Simulation summary

Calculations on an In atom (with a share of the trapped electrons; neighbours O at 2.09, 2.10 and 2.11 Å; nearest metal In at 2.74 Å; 2.12 Å from the defect) at an O vacancy (charge 0; the missing O was bonded to 3 In and 1 Zn; nearest metals In at 1.8 Å, In at 2.1 Å, Zn at 2.4 Å, In at 2.4 Å and Ga at 2.9 Å) in amorphous oxide with a metal composition of In:Ga:Zn = 3:1:1 with HSE06 ΔSCF on r²SCAN geometries (remark: not checked against measurements; a learned potential made the glass) yield an EB(In 3d) − ⟨EB(In 3d, defect-free film)⟩ of 0.00 eV. With r²SCAN ΔSCF, we obtain for an In atom (with a share of the trapped electrons; neighbours O at 2.07, 2.14, 2.20, 2.28 and 2.43 Å; nearest metal In at 2.85 Å; 1.89 Å from the defect) at an O vacancy with one H 2.9 Å away (charge -1; as H on metal; the missing O was bonded to 3 In; the metals nearest to the vacant site are In at 1.9 Å, In at 1.9 Å, In at 2.0 Å, Zn at 2.9 Å and Ga at 3.5 Å) in amorphous InGaZnO4 (cooled at 3 K/ps) (remark: not checked against measurements; a learned potential made the glass; metals trap two of the electrons, and in HSE06 such forms are almost never as stable as charge +1; includes a lasting rearrangement of the glass; without the cell's charged background, about 0.2 eV higher per unit of positive charge) an EB(In 3d) − ⟨EB(In 3d, defect-free film)⟩ of -0.53 eV. With LAK ΔSCF on r²SCAN geometries, we obtain for an In atom (neighbours O at 2.10, 2.12, 2.15, 2.29 and 2.58 Å; H at 1.99 Å; nearest metal In at 3.25 Å; 1.99 Å from the defect) at interstitial H (charge -1; as H on metal; nearest metals In at 2.0 Å, In at 2.1 Å, In at 2.8 Å, In at 3.0 Å and Zn at 3.0 Å) in In-Zn-O in the amorphous phase (In:Zn at. ratio 2:1) (remark: not checked against measurements; a learned potential made the glass; usually not the lowest form at this charge; includes a lasting rearrangement of the glass; without the cell's charged background, about 0.2 eV higher per unit of positive charge) an EB(In 3d) − ⟨EB(In 3d, defect-free film)⟩ of -0.09 eV. Calculations on an In atom (with a share of the trapped electrons; neighbours O at 2.09, 2.10, 2.22 and 2.22 Å; nearest metal Ga at 2.70 Å; 3.15 Å from the defect) at interstitial H (charge -1; as a hydroxyl; nearest metals Ga at 2.3 Å, In at 2.3 Å, In at 2.6 Å, In at 2.9 Å and Ga at 2.9 Å) in amorphous oxide with a metal composition of In:Ga:Zn = 3:2:1 with LAK ΔSCF on r²SCAN geometries (remark: not checked against measurements; a learned potential made the glass; it may ionize in a larger cell; metals trap two of the electrons, and in HSE06 such forms are almost never as stable as charge +1; without the cell's charged background, about 0.2 eV higher per unit of positive charge) yield an EB(In 3d) − ⟨EB(In 3d, defect-free film)⟩ of -0.76 eV.